amorphous oxide of Ga and Zn in the atomic ratio 2:1, O atom (bonded to 2 Ga and 2 Zn; 3.69 Å from the defect) at an O vacancy (charge 0; the missing O was bonded to 3 Ga; nearest metals Ga at 1.4 Å, Ga at 1.6 Å, Ga at 2.0 Å, Zn at 3.4 Å and Ga at 3.5 Å) | DFT-r2SCAN (remark: such values missed their lab check; a learned potential made the glass) | ¹⁷O C_Q: -4.13 MHz | EFG asymmetry parameter η: 0.61
monoclinic HfO₂ in P2₁/c, Al_Hf-Y_Hf associate, charge -1, spin 1/2, about C1 symmetry, nucleus: Y with 7 O at 2.14 to 2.53 Å, part of the defect, 2.53 Å from the atom with the most spin | r2SCAN on HSE06 geometries (remark: this charge is never the stable one; the isotropic part lacks core polarization) | A_iso(⁸⁹Y): -10.5 MHz | A_dip(⁸⁹Y) (A∥ = A_iso + 2A_dip): -2.33 MHz
the aqueous cleavage of the Mo-O bond of MoO2(OH)-OMoO2OH (a cluster model of MoO3) by HF with H3O⁺, 3 further explicit waters, etchant at 1 mol/L, its parts already together, a path on which the metal first binds the new group | ωB97M-V/C-PCM//B3LYP-D4 (remark: this method missed its lab check; the change with temperature is unreliable; rough, as its top isn't a saddle; the metal has fewer neighbors than in many solids, so may react far more easily than its film; the metal may hold too few waters; ωB97M-V's barriers on metals are below measured ones; forms with a further bridge, which can be much lower, were left out) | log10 of the per-bond transition state theory rate in s⁻¹ at 80 °C with 1 M preformed etchant complex: 5.3
rhombohedral Bi2Te3 in R-3m, interstitial Ti | DFT-HSE06 (remark: this charge state isn't settled) | dNN(Ti–Te) at q = +3: 2.84 Å | dNN(Ti–Te) at q = +2: 2.90 Å
amorphous oxide of Ga and Zn in the atomic ratio 1:1, O atom (neighbours Ga at 1.87 Å (which has 4 O), Ga at 1.88 Å (4 O), Ga at 2.07 Å (5 O)), defect-free quenched configuration #4, spectral broadening 1 eV, measured ZnO peak used as the energy calibration standard | LAK with a full core hole on r2SCAN geometries (remark: not checked against measurements; a learned potential made the glass) | cross-section at the top of the only O K-edge NEXAFS peak: 1.66 Mb
clean Ta(110) surface, C atom (in C3H7O; bonded to H, O and 2 C) of reacted iPrOH (split into C3H7O (on Ta) and H (on Ta)), adsorbate coverage of 0.81 per nm² | r2SCAN on r2SCAN+rVV10 geometries (remark: other products may be lower) | ground-state Bader charge of C: 0.35 e | final-state partial charge on C from Bader analysis, including the charge of the core hole: -0.69 e | gain in QTAIM electron population of the adsorbate due to the core hole (exaggerates the charge transfer): 0.47
bare Co(0001) surface, ordered monolayer of the carboxylic acid C8H8O2 (R-COOH → RCOO* + ½ H2, R = benzyl), packing density 4.76 molecules/nm², 2 per supercell | BEEF-vdW on rev-vdW-DF2 geometries (remark: this kind of calculation missed its lab check; such changes were mostly too negative) | work function change upon coating: -1.17 eV
the reaction H2O2* → OOH* + H* on Ir(111) precovered with 2.5 Me-amd per nm², 1.61 nm² cell, Me-amd: N,N'-dimethylacetamidinate | r2SCAN+rVV10//rev-vdW-DF2 (remark: the same calculation in rev-vdW-DF2 missed its lab check on clean surfaces' barriers; an adsorbed state may be short-lived) | reverse activation barrier from the separately adsorbed products: 0.65 eV
ZrN in Fm-3m, relaxed [111] tensile loading at a fixed hydrostatic pressure of 4 GPa, with the pressurized crystal as the stress and strain reference | DFT-r2SCAN | true tensile stress at 15% strain: 49.3 GPa | true tensile stress at 17.5% strain: 56.9 GPa | true tensile stress at 20% strain: 63.9 GPa
SrTiO₃ glass, reaction Sr-O + NH3 → Sr-NH2 + H-O of one molecule with one Sr-O bond, at one 2.5 Å bond picked as typical, with the attacked Sr bonded to 8 O, and the leaving O to 1 Ti and 4 Sr at angles of 87°, 95°, 104° and 105° to the bond | transition-state theory on r2SCAN+rVV10 (remark: not checked against measurements; a learned potential made the glass; other bonds change too; may be several orders of magnitude too high; the search is unsure in glasses with a metal; the attacked bond doesn't fully break; no tunnelling or back reaction) | base-10 logarithm of the per-bond reaction rate in s⁻¹ under equilibrium with the gas phase (p = 1 bar, T = 25 °C): -23.8
hydroxylated α-cristobalite SiO₂(101) (single silanols, 4.9 OH/nm²), intact adsorbed ethylene glycol, adsorbate coverage of 0.61 per nm² | r2SCAN on r2SCAN+rVV10 geometries | vacuum-level shift upon adsorption (vs. the adsorbate-free surface): -0.50 eV
initially bare Nb(110), after adsorbing 13.0 N per nm², reaction N(g) → N(surface), 0.92 nm² cell | r2SCAN+rVV10 (remark: this method missed its lab check; a rebuilt layer, which a real surface needn't reach) | cumulative average reaction energy up to this coverage, starting from zero: -7.67 eV
Ge–O bond cleavage in GeH(SiH₃)₂-OH (a cluster model of SiGe) by H₂O₂ in aqueous solution with the reagent's O–O bond left intact, 3 more waters included explicitly, 1 mol dm⁻³ etchant, proceeds directly with no adduct | ωB97M-V/SMD//B3LYP-D4 (remark: this method missed its lab check; the change with temperature is unreliable) | maximum Gibbs energy rise from the reactants or any minimum to a later transition state at 80 °C: 98.7 kJ mol⁻¹ | log10(k_Eyring/s⁻¹) per bond at 80 °C with 1 mol/L etchant: -1.7
C-type Y₂O₃, Hf_Y-N_O associate, charge -1, spin 1/2, on the Y site with 6 O at a mean 2.28 Å, about C1 symmetry, nucleus: N with 1 Hf at 2.03 Å and 3 Y at 2.31 to 2.34 Å, part of the defect, 5.4 Å from the atom with the most spin | PBEsol on HSE06 geometries | ¹⁴N Fermi contact hyperfine constant: 0.51 MHz | axial part b of the ¹⁴N hyperfine interaction (A∥ = a_iso + 2b): 0.03 MHz | net spin within the atom's Voronoi cell: 0.000 electrons
AbC AcB-stacked antiparallel heterobilayer of CdI₂-type ZnBr₂ (top) and PtSe₂ (bottom), sites labeled bottom to top, uppercase for anions and lowercase for cations, strained to the same lattice parameter | rev-vdW-DF2 (remark: not checked against measurements; sensitive to the choice of valence shells) | interlayer distance between facing atomic planes: 3.151 Å
one CH₄ molecule on free-standing monolayer h-BN with a ten-atom, two-ring pore whose 8 edge atoms are each terminated by one H, relaxed defect not equivalent on both faces, the upper face chosen by convention | rev-vdW-DF2 on r2SCAN+rVV10 geometries (remark: r2SCAN+rVV10 missed its lab check on the few such cases measured; partly strain, at r2SCAN+rVV10's lattice constant) | barrier to pass through the sheet from its deepest physisorption well: 0.43 eV
TaN in P-62m, I bound to the Ta vacancy, lowest-energy V_Ta site, I coordination: 3 N + 1 Ta, incl. E_f(V_Ta), μ_I from I2(g), μ_Ta from pure Ta | DFT-r2SCAN (remark: not checked against measurements) | E_sol (no ZPE): 8.34 eV | zero-point-corrected energy of solution ΔE_sol: 8.36 eV
decomposition of adsorbed CHCCHCHO to adsorbed CCHCHO and adsorbed CH on the Pt(111) surface | rev-vdW-DF2 (remark: the saddle has no imaginary mode on a rigid slab) | TS bond distance of the cleaving C–C bond: 1.90 Å | net QTAIM charge on the adsorbate in the transition state: -0.45 e | zero-point vibrational energy correction to the forward reaction barrier: -0.05 eV
atomic F adsorbed on Si-terminated IrSi(011) (axes b < a < c) precovered with 15.3 Si per nm², 1.57 nm² cell | rev-vdW-DF2 (remark: this method missed its lab check on clean surfaces; the surface itself rearranges; the layer is metastable) | chemisorption or physisorption energy (negative if bound): -5.73 eV | adsorption energy penalty vs. the clean surface (positive = weaker binding): -0.21 eV
single Nb adatom at an A step (with a square microfacet) of Pd(111) | transition-state theory on PBEsol (remark: the same calculation in r2SCAN+rVV10 missed its lab check on barriers; the adatom is metastable, as it's lower once it enters or rearranges the surface) | single-path rate of adatom descent at the step via the hopping mechanism at 25 °C: 1.4e-15 s⁻¹ | single-path rate of adatom descent at the step via the hopping mechanism at 100 °C: 4.3e-10 s⁻¹ | single-path rate of adatom descent at the step via the hopping mechanism at 250 °C: 0.00075 s⁻¹ | single-path rate of adatom descent at the step via the hopping mechanism at 400 °C: 2.2 s⁻¹
Ru in P6₃/mmc, W_Ru-N_i pair, 96-site cell, d_pair = 4.56 Å, 1 host neighbor in common, CN(N–Ru) = 6 | RPBE on rescaled r2SCAN geometries (remark: not checked against measurements; may not be converged with the k-mesh) | Eb (positive if bound): 0.008 eV
Sb at the Σ13 (320)[001] symmetric tilt grain boundary in fcc Cu, one solute per 0.69 nm² of boundary area | DFT-r2SCAN (remark: this method missed its lab check) | minimum segregation energy over all sites, relative to a substitutional site in bulk Cu (negative if bound): -1.00 eV
amorphous Na2Si2O5, reaction Na-O + H2 → Na-H + H-O of one molecule with one Na-O bond, mean over 2 typical bonds | r2SCAN on r2SCAN+rVV10 geometries (remark: the same calculation in r2SCAN+rVV10 missed its lab check on reaction energies; a learned potential made the glass; the search is unsure in glasses with a metal; many such bonds gave no path; at some sites the attacked bond doesn't fully break; at some sites it includes a lasting rearrangement of the glass) | energy of the product minus that of the free molecule plus the empty glass: 1.66 eV
the gas-phase ligand exchange Rh(acac)(cod) + SiH2I2 → Rh(cod)I + SiH2IOC(CH3)(CHC(CH3)(O)), acac: acetylacetonate, cod: 1,5-cyclooctadiene | ωB97X-D3(BJ) | S(products) − S(reactants) at 298 K and 1 bar: 26.2 J/(mol K) | ZPE correction to ΔH_rxn: 1.4 kJ mol⁻¹
reaction SiH₃CH₃* → CH₃* + SiH₃* on Si/Ti-terminated C54-TiSi₂(131) (axes a < b < c) | rev-vdW-DF2 (remark: a lower path, on which other bonds change too, may exist) | r(C···Si) of the scissile bond in the transition structure: 2.23 Å | abs(ν_imag) at the TS, rigid slab: 228 1/cm | net QTAIM charge on the adsorbate in the transition state: -0.83 e | zero-point vibrational energy correction to the forward reaction barrier: -0.03 eV
subsurface fluorine occupying an interstitial position in Si-terminated PtSi(011), axes b < a < c, F adlayer of 10.1 atoms/nm² (8 per cell), minimum-energy site ≤ 2.37 Å deep for the most weakly bound atom, with the rest left on the surface | rev-vdW-DF2 (remark: the layer reconstructs the surface, and other reconstructions may be lower; metastable, as a structure with a displaced host atom lies lower) | F height above the topmost atoms of the clean surface: -2.46 Å | r(F–nearest Si): 1.75 Å | distance d_F–F to the nearest neighbouring F of the overlayer: 4.58 Å | Bader charge on F: -0.86 e
hydroxylated (0001) surface of wurtzite-type ZnO, bearing 5.6 bridging OH groups per square nanometre, reaction O-In(acac)2* + H2O → O-In(OH)(acac)* + Hacac (co-reactant's ligand exchange; following O-H* + In(acac)3 → O-In(acac)2* + Hacac; the grafted In is bonded to one O and one OH of the surface), surface cell area 1.08 nm² | ωB97M-V//r2SCAN+rVV10 (remark: r2SCAN+rVV10 missed its lab check on barriers; a lower path may exist; the polar slab has an unscreened field) | barrier height with respect to an intermediate: 1.02 eV | saddle-point energy relative to the separated reactants: -0.11 eV | reverse reaction barrier measured from an intermediate: 1.01 eV | energetic span δE, max(Ej − Ei) with state j after state i, desorption included: 2.08 eV
transition state 2 of the aqueous H₃O⁺ acid hydrolysis cleaving Si-O in Si(OH)F₂-OSiH₃, a cluster representing SiO₂, 6 further explicit waters, etchant at 1 mol/L, associative path; at this point: H transfer | ωB97M-V/SMD//B3LYP-D4 | Wiberg bond index of the Si–O bond to the leaving group: 0.70 | central Si atomic charge (IAO): 1.96 e | IAO partial charge of the leaving oxygen atom: -1.02 e
beta-Ga2O3 in C2/m, Al on Ga's site next to Ca on Ga's site, charge +1, spin 1, on the Ga site with 6 O at a mean 2.00 Å and the Ga site with 6 O at a mean 2.00 Å, about C1 symmetry, nucleus: Ca with 6 O at 2.12 to 2.31 Å, part of the defect, 2.31 Å from the atom with the most spin | r2SCAN on HSE06 geometries (remark: the isotropic part lacks core polarization) | A_iso(⁴³Ca): 2.90 MHz | anisotropic ⁴³Ca hyperfine constant b (A∥ = a + 2b): -0.19 MHz
4H-SiC in P63mc, Cl on C's site next to interstitial O, 4H polytype, charge +3, on the C site with 4 Si at 1.88 to 1.90 Å | DFT-r2SCAN | Bader charge of one C atom 3.5 Å from the defect center (lower value of the 2 types at that distance): -2.75 e | net Bader charge of one carbon atom located 3.5 Å from the center of the defect, for the higher-valued of 2 kinds of site there: -2.69 e | q_Bader(Si) for one atom 3.8 Å from the defect center: 2.75 e | q_Bader(C) for one atom 4.1 Å from the defect center: -2.74 e
polar orthorhombic (Pca21) HfO2 with Ca on 6.25% of the cation sites and compensating vacancies on 3.12% of the O sites, clamped to the polar phase's (111) plane at 0% biaxial strain, in its own lowest orientation, one quasi-random Hf30Ca2O62 cell | DFT-PBEsol (remark: not checked against measurements) | shortest edge length of the pseudo-cubic unit cell: 5.023 Å | intermediate-length cell edge in the pseudocubic setting: 5.087 Å | longest edge of the pseudocubic cell: 5.234 Å
the reaction CH3C(CH2)NCHCHNC(CH3)CH3* → CH3C(CH3)NCHCHN* + CH3CCH2* on Al-terminated NiAl(100) | rev-vdW-DF2 (remark: not checked against measurements) | reaction energy for separately adsorbed reactants and products: -0.02 eV